{"formula": "CH₂C(O)CHCHC(CC)CC* → CH₂C(O)CHCC(CC)CC* + H* on Ru(101̄1)", "xc": "harmonic transition-state theory on r2SCAN+rVV10//rev-vdW-DF2", "remark": "the same calculation in rev-vdW-DF2 missed its lab check on barriers", "200 °C forward rate constant, log10(k/s⁻¹)": 4.5, "300 °C forward rate constant, log10(k/s⁻¹)": 6.1, "400 °C forward rate constant, log10(k/s⁻¹)": 7.3, "log10(k_rev/s⁻¹) at 300 °C, per site at unit coverages": 5.0}
{"formula": "fcc Au", "case": "Au-vacancy-assisted migration of Au-site Ge, path: the lowest for long-range travel", "xc": "r²SCAN", "remark": "a rival form or path lies close; the same calculation in PBEsol missed its lab check", "lowest eigenvalue of the saddle-point elastic dipole tensor relative to the orientation-averaged ground state (positive for lattice expansion) [eV]": 0.7, "middle eigenvalue of ΔP = P_saddle − ⟨P_ground state⟩, with ⟨ ⟩ the average over orientations (positive for lattice expansion) [eV]": 0.8, "largest principal value of the saddle-point elastic dipole tensor relative to the orientationally averaged ground-state dipole tensor (positive for lattice expansion) [eV]": 4.8}
{"formula": "V_O filled by one H in amorphous In-Zn-O, In:Zn = 1:5", "case": "charge: +1, H–Zn bond: 1.74 Å, H–In bond: 2.00 Å, nearest O to H: 2.67 Å", "xc": "r²SCAN", "remark": "a learned potential made the glass; this method's wavenumbers just missed their lab check", "largest harmonic wavenumber of the hydrogen vibrations [cm-1]": 1309, "Bader net charge on hydrogen [e]": -0.46}
{"formula": "gaseous SiBrI2", "case": "name: bromodiiodosilyl radical", "xc": "binary-encounter-Bethe (BEB) theory on Hartree-Fock orbitals with an ωB97M-V threshold", "remark": "not checked against measurements", "total electron-impact ionization cross section at the peak [Å²]": 17.1, "electron energy at which the ionization cross section peaks [eV]": 56}
{"formula": "clean W(110)", "case": "tetrakis(dimethylamido)hafnium adsorbed on a full inhibitor layer of 1-hexyne (bound by BuCCH → C6H9* + ½ H2; 5.4 per nm²), surface cell area 1.48 nm², p = 10 Pa", "xc": "transition-state theory on rev-vdW-DF2//r2SCAN+rVV10", "remark": "not checked against measurements; with estimated vibrations", "common logarithm of the fraction of sites occupied by the intact molecule at equilibrium at 250 °C, disregarding reactions": -10.8}
{"formula": "Cl at the Σ5 (210)[001] symmetric tilt grain boundary in fcc Rh", "case": "substituting for Rh, 3.1 solute atoms per nm²", "xc": "r²SCAN", "minimum Cl-Rh distance [Å]": 2.28, "net atomic charge of the Cl solute from Bader analysis [e]": -0.41, "dilation normal to the GB plane relative to the clean GB [Å]": 0.05}
{"formula": "Sb on Te's site in free-standing monolayer 2H-MoTe2", "xc": "HSE06", "remark": "such sites, shapes and spins missed their lab check", "nearest-neighbour Sb–Mo distance in charge state -1 [Å]": 2.75, "Bader charge of Sb for the defect in charge state -1 [e]": -0.12}
{"formula": "Σ5 (430)/(100)[001] asymmetric tilt grain boundary in CsCl-type RuAl", "xc": "r²SCAN", "remark": "may depend on the cell's size", "r_max of interstitial sites (site centre to nearest nucleus) [Å]": 2.13}
{"formula": "a-InGaO (In:Ga = 1:5)", "case": "Ga atom (bonded to 4 O at 1.80 to 1.87 Å), quenched, defect-free, sample ID 2", "xc": "LAK on r2SCAN geometries", "remark": "such values missed their lab check; a learned potential made the glass", "C_Q(⁷¹Ga) [MHz]": 17.8}
{"formula": "amorphous In-Ga oxide (In:Ga = 2:1)", "case": "O atom (bonded to 3 In; 3.95 Å from the defect) at interstitial H (charge -1; as H on metal; nearest metals Ga at 1.5 Å, Ga at 2.6 Å, Ga at 2.9 Å, In at 2.9 Å and In at 3.3 Å)", "xc": "r²SCAN", "remark": "not checked against measurements; a learned potential made the glass; usually not the lowest form at this charge; includes a lasting rearrangement of the glass; without the cell's charged background, about 0.2 eV higher per unit of positive charge; with the core hole its sign may differ", "O 1s binding energy shift without final-state effects, relative to the O average in the defect-free film [eV]": -0.76, "O 1s binding energy shift without final-state effects, relative to the same atom in the absence of the defect [eV]": -0.20}
{"formula": "InGaZnO₄ with an amorphous structure", "case": "O atom (bonded to 3 In, 1 Ga and 1 Zn; to 3 In and 1 Ga without the defect; 3.95 Å from the defect) at interstitial H (charge -1; as H on metal; nearest metals In at 1.9 Å, In at 2.0 Å, Zn at 3.3 Å, Zn at 3.3 Å and Ga at 3.3 Å)", "xc": "r²SCAN", "remark": "not checked against measurements; a learned potential made the glass; usually not the lowest form at this charge; without the cell's charged background, about 0.2 eV higher per unit of positive charge; with the core hole its sign may differ", "O 1s binding energy shift without final-state effects, relative to the O average in the defect-free film [eV]": -0.35, "O 1s binding energy shift without final-state effects, relative to the same atom in the absence of the defect [eV]": -0.14}
{"formula": "bixbyite In₂O₃", "case": "N-F pair (N_O–Fᵢ), charge -1, spin 1/2, about C1 symmetry, nucleus: O with 4 In at 2.13 to 2.23 Å, 2.87 Å from the atom with the most spin", "xc": "DD-PBE0 on HSE06 geometries", "remark": "a lower, rearranged state exists", "¹⁷O hyperfine coupling (A_xx + A_yy + A_zz)/3 [MHz]": -9.56, "A_dip(¹⁷O) (A∥ = A_iso + 2A_dip) [MHz]": -7.43, "¹⁷O quadrupole coupling constant [MHz]": 2.48, "net spin within the atom's Voronoi cell [electrons]": 0.039}
{"formula": "a-HfO₂ slab with 6.7 surface OH per nm²", "case": "reaction O-[C5H13O2Si]* + Hf(NEtMe)4 → O-Hf(NEtMe)3* + [C5H13O2Si]NEtMe* (Hf(NEtMe)4 = tetrakis(ethylmethylamido)hafnium) at a full inhibitor layer of trimethoxy(propyl)silane (bound by Si(nPr)(OMe)3 + H* → SiC5H13O2* + CH4O; 2.5 per nm²), less one molecule per cell,, surface cell area 1.19 nm²", "xc": "r2SCAN+rVV10", "remark": "not checked against measurements; an unconfirmed saddle; one patch of a glass that a learned potential made", "transition-state energy relative to the separated reactants [eV]": 0.80}
{"formula": "neutral Be atom interacting with a neutral Lu atom in vacuum", "case": "lowest electronic state identified", "xc": "scalar-relativistic r2SCAN", "E_HOMO at R = 0.45 Å [eV]": -4.57, "E_HOMO at R = 0.5 Å [eV]": -4.32, "E_HOMO at R = 0.6 Å [eV]": -3.96, "E_HOMO at R = 0.7 Å [eV]": -3.77, "E_HOMO at R = 0.8 Å [eV]": -3.74, "E_HOMO at R = 0.9 Å [eV]": -3.80}
{"formula": "Mn impurity in a Σ7 [1̄11](321) symmetric tilt boundary of FCC Ir", "case": "1.21 solutes per nm² of boundary", "xc": "r²SCAN", "remark": "this method missed its lab check; the functionals disagree on the sign", "lowest segregation energy E_seg,min with respect to the most stable solute site in bulk Ir (negative if bound) [eV]": -0.06}
{"formula": "cubic C", "sg": "Fd3̄m", "case": "substitutional O (OC), most stable configuration of each charge state", "xc": "HSE06", "ΔE^f (q = -1, E_F = E_v, hydrostatic, ΔV/V_0 = -1.5%) [meV]": 209, "ΔE^f (q = -1, E_F = E_v, hydrostatic, ΔV/V_0 = +1.5%) [meV]": -208, "E_f(ε) − E_f(0) for charge state q = -1 with E_F at the VBM, biaxial strain ε = -2% in the (001) plane, most favorable orientation [meV]": -41, "E_f(ε) − E_f(0) for charge state q = -1 with E_F at the VBM, biaxial strain ε = +2% in the (001) plane, most favorable orientation [meV]": -943, "formation enthalpy change of the defect in charge state -1 with uniaxial loading along [110] to -1% strain, preferred orientation, Fermi energy at the valence-band edge [meV]": -125, "formation enthalpy change of the defect in charge state -1 with uniaxial loading along [110] to +1% strain, preferred orientation, Fermi energy at the valence-band edge [meV]": -255}